First-principles data

Task: estimate the r2SCAN+U result for CoInGa2O6 (C2/c).
Answer: average volume per atom 12 Å3/atom

Q: What does r2SCAN+rVV10 give for C16H20Gd2O20S2 (#2)?
A: The mean Gd Bader volume is 13.8 Å3, the mean H Bader volume is 3.5 Å3, the mean C Bader volume is 9.7 Å3, the mean O Bader volume is 15.9 Å3 and the mean S Bader volume is 5.2 Å3.

Q: What does r2SCAN meta-GGA give for CoAl2 (P4/mmm)?
A: The shear modulus is 82.1 GPa, the Young's modulus of elasticity is 205 GPa, the Poisson's ratio ν is 0.25, the calculated density is 4.27 g/cc, the bulk modulus is 133 GPa and the A^U is 0.93.

Q: What does r2SCAN meta-GGA give for ScZr2Zn (P4mm)?
A: The DOS(EF) is 0.90 per eV per atom.

Q: What does r2SCAN meta-GGA give for GdTcSi (P4/nmm)?
A: The mean Gd Bader volume is 20.1 Å3, the mean Tc Bader volume is 19.1 Å3 and the mean Si Bader volume is 21.4 Å3.

Q: What does r2SCAN meta-GGA give for ZrTa2 (#227)?
A: The Zr spin moment magnitude (with SOC) is 0.16 μB and the total spin moment M_spin with spin–orbit coupling (SOC) is 0.55 μB per formula unit.

Q: What does r2SCAN+rVV10 give for C19H18O (#9)?
A: The Vzz(O) is -18.3 ×10²¹ V/m², the EFG asymmetry (O) is 0.42, the O quadrupolar coupling magnitude is 11.3 MHz and the max. NQR freq. (O) is 3.29 MHz.

Q: What does r2SCAN meta-GGA give for Cu2PtGa (#123)?
A: The volume-normalised absorption cross-section of a small spherical particle in water over 400–700 nm is 19 μm²/μm³ and the volume-normalised absorption cross-section of a small spherical particle in water over 700–1350 nm is 4.4 μm²/μm³.

Task: estimate the r2SCAN meta-GGA result for Ca2Co3Ir2B4 (#69).
Answer: bare Drude plasma energy 2.95 eV, lowest principal unscreened plasma frequency 2.63 eV, energy of the lowest plasmon mode 17.64 eV, solar absorptance at zero transmittance 47 %, T_lum (film thickness 10 nm) 27 % and hyperbolic bandwidth 0.00 eV

Task: estimate the r2SCAN meta-GGA result for Ta3AlB4 (Pmmm) (remark: metallic, and in good metals electrons carry most of the heat).
Answer: Pugh's ductility index (B/G) 2.07, longitudinal sound velocity vL 6.00 km/s, shear wave velocity 3.25 km/s, mean sound velocity vm 3.63 km/s, θD 488 K and κ_min 1.4 W/(m·K)

Q: What does r2SCAN meta-GGA give for Ba2TiNbS6 (R-3m)?
A: The electron effective mass mn* (density of states) is 1.7 mₑ, the electron effective density of states (Nc) at room temperature is 5.6e+19 cm^-3, the gap to the next-higher conduction band is 0.00 eV, the hole effective mass is 1.5 mₑ, the hole density-of-states effective mass is 4.4 mₑ and the effective valence band density of states (300 K) is 2.3e+20 cm^-3.

Task: estimate the r2SCAN meta-GGA result for In4Ga4Sn (#139).
Answer: L* 95, redness (a*) 1, yellowness (b*) -1 and C* (CIELAB color) 1

Q: What does r2SCAN+U give for Sr2MnTeO6 (#87)?
A: The mh* (ab plane) is 0.76 mₑ.

Task: estimate the r2SCAN+rVV10 result for Na5AuCl4 (#139).
Answer: nearest-neighbour bond length d(Na–Cl) 2.75 Å and nearest-neighbour bond length d(Na–Au) 2.82 Å

Q: What does r2SCAN meta-GGA give for NaPb2OsO6 (P21/c)?
A: The product of resistivity and electron mean free path along the least favourable axis is 57.5 ×10⁻¹⁶ Ω m² and the charge-current spin polarization Pj is 99 %.

Task: estimate the r2SCAN meta-GGA result for ScMoCr4 (F-43m).
Answer: total magnetic moment per atom 0.0 μB per atom

Q: What does r2SCAN meta-GGA give for Sc2TaNbC4 (#10)?
A: The elastic tensor component C44 is 182 GPa, the elastic tensor component C55 is 180 GPa, the elastic tensor component C66 is 187 GPa, the elastic tensor component C15 is -13.7 GPa, the elastic tensor component C25 is 14.4 GPa and the elastic tensor component C35 is 0.5 GPa.

Q: What does r2SCAN+rVV10 give for C14H12CuN4O4 (C2/c)?
A: The effective valence band density of states (300 K) is 1.1e+21 cm^-3, the spacing between the uppermost valence band and the next one of like spin is 0.00 eV and the magnitude of the VBM offset between spin channels is 0.61 eV.

Q: What does r2SCAN meta-GGA give for RbGaH3 (#44)?
A: The Vzz(Rb) is 2.58 ×10²¹ V/m², the EFG asymmetry (Rb) is 0.03, the Rb quadrupolar coupling magnitude is 8.34 MHz, the max. NQR freq. (Rb) is 4.17 MHz, the Vzz(Ga) is -4.48 ×10²¹ V/m² and the EFG asymmetry (Ga) is 0.05.

Q: What does r2SCAN+rVV10 give for Bi2VSe4 (#12)?
A: The Se 4p-band center vs. VBM (occupied states) is -3.46 eV.

Task: estimate the r2SCAN+U result for La2NiInO6 (#14).
Answer: magnetisation μ0M 0.091 T

Q: What does HSE06 hybrid DFT give for RbSrCdCl5 (C2/c)?
A: The calculated minimum direct energy gap is 5.51 eV and the calculated SOC-corrected band gap is 5.49 eV.

Task: estimate the r2SCAN meta-GGA result for ZrTi2Ta (#123) (remark: With all its spins parallel, the crystal lies 79 meV per spin above this order in r2SCAN, which is far less than in the model. So its spins don't follow the model, and none of these values can be relied on).
Answer: Weiss temperature -416 K

Task: estimate the r2SCAN meta-GGA result for ScCoNiAl (#216).
Answer: shear modulus 83.1 GPa, Young's modulus of elasticity 207 GPa, Poisson's ratio ν 0.24, calculated density 5.79 g/cc, bulk modulus 134 GPa and A^U 0.10